monoclinic yttrium tantalate (001)/monoclinic HZO(10-2) [ferroelectric hafnia (210)]
functional: r2SCAN+rVV10 with HSE06 band edges
Ev(YTaO4) - Ev(HfZrO4): -0.466 eV
Ec(YTaO4) - Ec(HfZrO4): -0.553 eV

GaSb0.5As0.5/GaSb0.1875As0.8125 interface, coherently strained to (001)-oriented InP
functional: HSE06 + spin-orbit coupling
Ec(GaAs0.8125Sb0.1875) - Ec(GaAs0.5Sb0.5): -0.240 eV
Ev(GaAs0.5Sb0.5) - Ev(GaAs0.8125Sb0.1875): 0.0892 eV
calculated band gap Eg of GaSb0.5As0.5: 0.741 eV
calculated band gap Eg of GaSb0.1875As0.8125: 0.590 eV

monoclinic bismuth scandate (010)/orthorhombic lanthanum indate (100)
functional: r2SCAN+rVV10 with HSE06 band edges
Ev(BiScO3) - Ev(LaInO3): 0.302 eV
Ec(BiScO3) - Ec(LaInO3): -0.462 eV

Zn4Se3S [R3m], (11-20) surface
functional: DFT-r2SCAN
ionization energy: 6.03 eV